Computed values

Crystal & Space group & Theory & Remark & Result & experiment \\
\hline
Co2O(PO4) & I41/amd, no. 141 & DFT (PBE) & - & formation energy per atom -1.42 eV atom⁻¹ & - \\
CuGaO(PO4) & C2/m, no. 12 & r2SCAN meta-GGA & - & shear elastic modulus 41 GPa; Young's modulus E 105 GPa & - \\
CaFeF5 & C2/c, no. 15 & DFT (PBE) & - & maximum atomic magnetic moment μ_max 3.85 Bohr magnetons; volume magnetization μ0M 0.00 T; energy advantage of parallel spin alignment over the best alternative arrangement -71 meV per magnetic atom & - \\
Fe2O3 & I212121, no. 24 & r2SCAN+U & - & maximum atomic magnetic moment μ_max 3.96 Bohr magnetons; volume magnetization μ0M 0.53 T; energy advantage of parallel spin alignment over the best alternative arrangement -275 meV per magnetic atom & Fe2O3 (maghemite (gamma)): saturation magnetisation 0.478 T; Fe2O3 (α, corundum, R-3c): ordered moment 5 μB (for Fe, approximate, neutron diffraction) \\
LiCrVF6 & P-31c, no. 163 & r2SCAN+rVV10 & - & maximum atomic magnetic moment μ_max 2.52 Bohr magnetons; volume magnetization μ0M 0.73 T; energy advantage of parallel spin alignment over the best alternative arrangement 10 meV per magnetic atom & - \\
PbMgSiTe4 & I-4 & HSE06 hybrid DFT & - & computed band gap 1.33 eV & - \\
FeScO3 & P63cm, no. 185 & r2SCAN meta-GGA & - & average volume per atom 11.0 A^3/atom & - \\
RbReO4 & I-42m, no. 121 & r2SCAN meta-GGA & - & average volume per atom 21.4 A^3/atom & - \\
Cs4RbAgBi2 & R-3m & r2SCAN+rVV10 & - & computed band gap 0.69 eV & - \\
KCuCoS2 & Cccm & r2SCAN meta-GGA & - & computed Eg (direct) 1.03 eV & - \\
KBa2OsO6 & P21/c, no. 14 & r2SCAN meta-GGA & - & ρ 6.14 g/cc; formation energy with respect to competing phases 1 meV/atom; atomisation energy per atom 5.13 eV atom⁻¹; D(EF) 0.27 per eV per atom & - \\
ordered CaBeAs0.5P1.5 & Pm, no. 6 & r2SCAN meta-GGA & - & net spin moment 0.00 μ_B/atom & - \\
MnCrF4 & I41md, no. 109 & r2SCAN+U & - & ρ 3.78 g/cc; formation energy with respect to competing phases 44 meV/atom & - \\
MgPdSi & Pnma, no. 62 & r2SCAN meta-GGA & - & average volume per atom 16.1 A^3/atom & - \\
LiCa2Mg & Fm-3m, no. 225 & r2SCAN meta-GGA & - & ρ 1.45 g/cc; formation energy with respect to competing phases 23 meV/atom; atomisation energy per atom 1.90 eV atom⁻¹; D(EF) 1.06 per eV per atom & - \\
Cr3PtN & P-4m2, no. 115 & r2SCAN+rVV10 & the magnetic order is undecided & maximum atomic magnetic moment μ_max 2.43 Bohr magnetons; volume magnetization μ0M 0.00 T; magnitude of the spin polarisation P at the Fermi energy 0.0 %; energy advantage of parallel spin alignment over the best alternative arrangement -353 meV per magnetic atom & - \\